Calculated properties

We ran r2SCAN + T-matrix and Boltzmann transport on Hf on C's site in 3C-SiC in F-43m (neutral, Hf relaxed off the site, like an interstitial beside a vacancy) (remark: this method missed its lab check; may not be converged in the phonon mesh; rough, as it's largely extrapolated to long waves) and found that its phononic thermal conductivity at 300 K with 1 × 10²¹ defects per cubic centimetre is 34.4 W/(m K).

We ran r2SCAN on interfacial O at coincident Rh(111)/Ti(0001) (1.00 nm² of interface per solute atom, supercell with 16:13 surface cells, rotation angle 13.9°, in-plane strains in Ti of 1.6% and 1.6%) (remark: this method missed its lab check; an idealized interface, with no sites tried inside the Ti; a lower structure may exist; the conductor would break within itself first) and found that its Rice-Wang ΔW_sep per solute, solute retained on the cleaved Ti surface (< 0 embrittling) is -1.39 eV and its change in work of separation per unit area (solute on the Ti fracture surface) is -0.22 J m⁻².

We ran r2SCAN ΔSCF on r2SCAN+rVV10 geometries on a Br atom (no bond to the surface; accepting 3 H bonds from O) of reacted HBr (split into Br (with no bond to the surface) and H (on O)) on α-Al2O3 (0001) (hydroxylated, bridging OH: 15.3 nm⁻²) (0.73 nm⁻² coverage) (remark: not checked against measurements; other products may be lower) and found that its Br 3d5/2 binding energy shift relative to Br bonded to H in gas-phase HBr is -5.24 eV, its initial-state contribution to the bromine 3d5/2 chemical shift from bromine bonded to hydrogen in HBr vapour is -3.39 eV and its Br 3d5/2 BE shift due to final-state effects, referenced to Br bound to H in HBr vapor is -1.85 eV.

We ran r2SCAN ΔSCF on r2SCAN+rVV10 geometries on a C atom (bonded to 3 F and C) of intact adsorbed CF3COOH on Si(100)-p(2×2) (clean, buckled dimers) (0.85 nm⁻² coverage) (remark: not checked against measurements; at best metastable, as a reacted form is lower) and found that its C 1s chemical shift in the initial-state approximation, referenced to carbon bonded to 3 F and one C in the free CF3COOH molecule is -0.47 eV.

We ran r2SCAN+rVV10 on Be-doped zincblende AlN (12.5% cation substitution) with charge-compensating vacancies on 4.17% of the N sites (zero pressure, one Al42Be6N46 SQS) (remark: not checked against measurements) and found that its E − E_wz is 85.5 meV per formula unit.

We ran optB88-vdW//r2SCAN+rVV10 on the reaction [C6H5O3P]H* + MoCl5 → [C6H5O3P]MoCl4* + HCl at a full inhibitor layer of phenylphosphonic acid (bound by PhPO3H2 + OH* → PC6H6O3* + H2O; 3.4 per nm²) on a-SiO2 (4.1 OH/nm²) (surface cell area 1.45 nm²) (remark: not checked against measurements; from a constrained structure, not a true saddle; one patch of a glass that a learned potential made; the products lie above the transition state; the slab has a lower form) and found that its transition-state energy relative to the separated reactants is -0.24 eV.

When gaseous Mo(tBu)Cl5⁺ (doublet, rearranged, cation of: (tert-butyl)pentachloromolybdenum) is calculated with ωB97X-D3(BJ), the shortest Mo–Cl distance is 2.186 Å.

When an N atom (in C12H30HfN3; bonded to 2 C and Hf, and to Hf of the surface; one of 2 alike) of the adsorbed product of the step O-H* + Hf(NEt2)4 → O-Hf(NEt2)3* + HNEt2 on hydroxyl-covered monoclinic HfO2(-111) with OH densities of 2.3 nm⁻² (terminal) and 2.3 nm⁻² (bridging) (0.76 nm⁻² coverage) is calculated with r2SCAN ΔSCF on r2SCAN+rVV10 geometries (remark: its lab check passed, but had no case like this; the product may have lower forms), the N 1s XPS peak position on a binding-energy scale zeroed at the adsorbate-free surface's vacuum level and calibrated with one measured line is 402.87 eV.

We ran rev-vdW-DF2 on the band of the antisymmetric C-H stretch of CH3 bonded to C (6 modes per cell) at the reacting site after the step Ge-H* + Hf(NEtMe)4 → Ge-Hf(NEtMe)3* + HNEtMe on H-saturated Ge(100)-2×1 (two H per dimer, one on each Ge) (1.3 nm² surface cell) (remark: the product may have lower forms) and found that its harmonic vibrational frequency (intensity-weighted average) is 3012 1/cm.

We ran RPBE//rev-vdW-DF2 on the breakup of surface-bound CH3CHNCH3 into an adsorbed CH3CNCH3 fragment and one hydrogen adatom on the scandium/silicon-terminated (010) face of ScSi (c the shortest axis, b the longest) (remark: the program warned about an electronic state) and found that its forward activation barrier from the adsorbed reactant is 0.72 eV and its apparent activation energy relative to the gas-phase reactant is 0.04 eV.

When H interstitial in amorphous In-Zn-O (In:Zn = 1:5) (charge +1, hydroxyl O bonded to Zn at 2.01 and 2.08 Å and In at 2.25 Å, next O at 1.79 Å from H) is calculated with r2SCAN (remark: a learned potential made the glass; this method's wavenumbers just missed their lab check), the harmonic O–H bond-stretching wavenumber is 3219 1/cm, the O–H bond distance is 0.991 Å and the QTAIM charge of H is 0.62 e.

When gaseous HfH(NMe2)2⁺ (cation of: bis(dimethylamido)hydridohafnium) is calculated with ωB97M-V//ωB97X-D3(BJ), the ground state multiplicity M is 1.

We ran RPBE ΔSCF on r2SCAN+rVV10 geometries on a Sn atom (in C4H12N2Sn; bonded to 2 N, and to 4 Mo of the surface) of reacted Sn(NMe2)4 (split into C4H12N2Sn (on Mo) and 2 × C2H6N (on Mo)) on bare Mo(110) (coverage 0.89 per nm²) (remark: not checked against measurements; other products may be lower) and found that its core-level Sn 3d5/2 binding-energy shift (relative to Sn bonded to 4 N in gaseous Sn(NMe2)4, after adding the adsorbate-free surface's work function) is -1.73 eV.

We ran PBEsol ΔSCF on r2SCAN+rVV10 geometries on a surface Co atom (bonded to 7 Si, and to N of the adsorbate; 0.6 Å below the adsorbate-free surface's top heavy atom) beside intact adsorbed N2O on pristine CoSi2(111) terminated by a complete Si–Co–Si triple layer (0.91 nm⁻² coverage) (remark: its lab check passed, but had no case like this; at best metastable, as a reacted form is lower) and found that its XPS chemical shift of Co 2p3/2 from the substrate component is 0.06 eV.

When Cl in place of one N atom in the top plane of the TiN(100) surface (Cl displaced from the lattice site after relaxation) is calculated with rev-vdW-DF2 (remark: run without spin, though it may be magnetic), the height of Cl relative to the top atomic plane of the clean surface is 1.46 Å, the off-site displacement of Cl is 1.46 Å, the nearest-neighbor Cl–Ti distance is 2.74 Å, the nearest-neighbor Cl–N distance is 3.31 Å, the AIM atomic charge q_Cl is -0.76 e and the maximum host-atom displacement is 0.13 Å.

When (cyclopentadienyl)tris(dimethylamido)hafnium adsorbed on a full inhibitor layer of hexanethiol (bound by HexSH → C6H13S* + ½ H2; 6.1 per nm²) on clean Cu(111) surface (supercell area 1.48 nm², p_gas = 10 Pa) is calculated with transition-state theory on r2SCAN+rVV10 (remark: not checked against measurements; with estimated vibrations), the log₁₀ of the equilibrium fractional surface coverage of the undissociated molecule at 250 °C, reactions excluded is -11.3.

When the gas-phase dissociation GaMe2(NiPr2)⁺ → GaMe(NiPr2) + CH3⁺ is calculated with ωB97M-V//ωB97X-D3(BJ) (remark: not checked against measurements), the fragmentation energy at 0 K is 6.03 eV.

We ran PBEsol on wurtzite AlN with Gd on 16.7% of the cation sites (stress-free, one quasi-random Al40Gd8N48 cell, uniform polarization reversal through the layered hexagonal structure) and found that its spontaneous polarization P_s (half the switched charge along c) is 120.1 μC/cm2.

When the transition state of the gas-phase ligand exchange Mo(CH2CHCH2)Cp(CO)2 + SiH2Cl2 → MoCpCl(CO)2 + SiH2ClCH2CHCH2 (via the spin-singlet route) is calculated with ωB97X-D3(BJ), the breaking molybdenum–carbon bond distance is 2.17 Å, the Mayer bond order (MBO) of the Mo–C bond being broken is 1.51, the breaking silicon–chlorine bond distance is 2.72 Å, the Mayer bond order (MBO) of the Si–Cl bond being broken is 0.33, the forming Mo–Cl bond length is 3.37 Å and the BO_Mayer(Mo–Cl) of the forming bond is 0.20.

We ran r2SCAN+rVV10 on a C_As center in indium aluminum arsenide In3AlAs4 in P-43m, No. 215 (alloy with ordered site occupancies) and found that its Bader charge on C for defect charge state q = -1 is -1.76 e.

We ran r2SCAN on an In atom (bonded to 6 O; 3.43 Å from the defect) at an O vacancy (charge +2; the missing O was bonded to 1 In, 1 Ga and 2 Zn; nearest metals Zn at 2.1 Å, Zn at 2.2 Å, Ga at 2.2 Å, In at 2.3 Å and Ga at 2.9 Å) in a-InGaZnO4 (cooling rate 3 K/ps) (remark: such values missed their lab check, which had only other elements; a learned potential made the glass) and found that its ¹¹⁵In NMR quadrupolar coupling parameter C_Q is -152 MHz and its EFG asymmetry parameter η is 0.27.

We ran DD-RSH-CAM on a H_Se center in GeAsSe in Pnna, No. 52 and found that its d_min(H–Ge), q = +1 is 1.53 Å, its Δr(H) from the lattice site, q = +1 is 0.85 Å, its d_min(H–Ge), q = 0 is 1.61 Å, its Δr(H) from the lattice site, q = 0 is 0.85 Å, its d_min(H–Ge), q = -1 is 1.55 Å and its Δr(H) from the lattice site, q = -1 is 0.90 Å.

We ran r2SCAN on the recoil ejection of Cl from the surface of (100)-oriented Si0.5Ge0.5 (2×1 reconstruction, starting termination of one H per dimer atom, subsequent HCl uptake of 4.9 nm⁻²) (1.22 nm² slab at 0 K, outermost Cl launched along the outward normal, 1 bond to substrate Si) and found that its initial length of the Cl–Si bond to the surface is 2.04 Å and its Bader charge on the kicked Cl atom before the kick is -0.73 e.

We ran ωB97M-V//ωB97X-D3(BJ) on loss of Cl⁺ from gas-phase MnCl(CO)4⁺ leaving neutral Mn(CO)4 (remark: not checked against measurements; far from the other functionals; a ground state's spin is unsure) and found that its fragmentation energy at 0 K is 9.76 eV.

We ran PBEsol on Mg-doped wurtzite ZnO with Mg on 16.7% of cation sites ((0001) thin film under -2% biaxial strain, one quasirandom Zn40Mg8O48 supercell) (remark: not checked against measurements) and found that its κ_⊥ (static, perpendicular to c, fixed strain) is 8.58 and its ε_33^S (static) is 9.32.

We ran PBEsol ΔSCF on r2SCAN+rVV10 geometries on a Co atom (in C6H5CoO; bonded to 6 C, and to 2 Rh of the surface) of the adsorbed product of the step CoCp(CO)2 → Co(C5H5)(CO)* + CO* on clean Rh(111) surface (1.01 nm⁻² coverage) (remark: its lab check passed, but had no case like this; its calibration, in a metal, may not carry over; the product may have lower forms; less sure for a transition metal in a compound) and found that its cobalt 2p3/2 electron binding energy below the Fermi level after calibration against a single experimental peak is 778.75 eV.

We ran r2SCAN on an O atom (neighbours Zn at 1.90 Å (which has 4 O), Zn at 1.91 Å (4 O), Zn at 1.92 Å (4 O); 3.19 Å from the defect) at an O vacancy holding one H (charge +1; as H on metal; the missing O was bonded to 1 Ga and 2 Zn; nearest metals Ga at 1.7 Å, Zn at 1.9 Å, Zn at 2.9 Å, Ga at 3.4 Å and Zn at 3.4 Å) in amorphous multicomponent oxide with In, Ga and Zn cations in a mole ratio of 1:1:4 (remark: such values missed their lab check; a learned potential made the glass) and found that its ¹⁷O quadrupolar coupling constant C_Q is 4.17 MHz and its EFG asymmetry parameter η is 0.59.

When a hydroxyl's O at interstitial H (charge -1; with two electrons trapped on metals) in amorphous In-Zn oxide (In:Zn = 1:1) is calculated with LAK on r2SCAN geometries (remark: such values missed their lab check; a learned potential made the glass; most sites may ionize in a larger cell; some sites aren't minima in HSE06; most sites include a lasting rearrangement of the glass; most sites are probably less stable than at charge +1), the mean magnitude of the ¹⁷O quadrupolar coupling constant C_Q over 16 sites is 5.29 MHz, the smallest absolute ¹⁷O quadrupole coupling constant C_Q among 16 sites is 2.93 MHz, the maximum magnitude of the ¹⁷O quadrupolar coupling constant C_Q over 16 sites is 6.85 MHz, the 1σ scatter of absolute ¹⁷O C_Q values over 16 sites is 1.44 MHz, the mean absolute ¹⁷O NQCC (C_Q) for the 6 sites with a first coordination shell of 2 In and 1 Zn is 5.05 MHz and the size of the quadrupole coupling C_Q of ¹⁷O (mean over the 5 sites where it's bonded to 3 In) is 5.77 MHz.

When Y-doped polar orthorhombic Hf0.5Zr0.5O2 (Pca2₁) with Y on 6.25% of cation sites and charge-compensating vacancies on 1.56% of O sites ((001) film, +2% biaxial strain, Hf15Zr15Y2O63 SQS cell, single domain, axis 1 = long axis, axis 3 ∥ P (fluorite reference)) is calculated with LDA (remark: not checked against measurements), the elastic modulus C44 is 82 GPa, the elastic modulus C55 is 73 GPa and the elastic modulus C66 is 104 GPa.

When an O atom (neighbours In at 2.04 Å (which has 5 O), In at 2.09 Å (6 O), In at 2.20 Å (6 O); 2.33 Å from the defect) at interstitial H (charge -1; as H on metal; nearest metals In at 1.8 Å, In at 2.3 Å, In at 2.5 Å, In at 2.5 Å and In at 3.2 Å) in a-In2O3 is calculated with HSE06 ΔSCF on r2SCAN geometries (remark: not checked against measurements; a learned potential made the glass; usually not the lowest form at this charge; without the cell's charged background, about 0.2 eV higher per unit of positive charge), the ΔBE(O 1s) relative to the O mean in the defect-free film is -0.58 eV.

When a 180°-twisted (antiparallel) SnS2 bilayer whose stacking slides from AbC AcB to AbC BaC (under -2% biaxial strain, stacking listed bottom to top, anions in uppercase) is calculated with r2SCAN+rVV10 (remark: this method missed its lab check), the shear domain wall width (Frenkel-Kontorova model) is 4.23 nm.

When the splitting of adsorbed Ta(NH3)Cl4 into adsorbed Ta(NH3)Cl3 and one chlorine adatom on the nitrogen-terminated (10-11) plane of epsilon-phase TaN is calculated with r2SCAN+rVV10//rev-vdW-DF2 (remark: the same calculation in rev-vdW-DF2 missed its lab check; the saddle is mainly another motion than the bond's breaking), the forward activation barrier from the adsorbed reactant is 0.11 eV.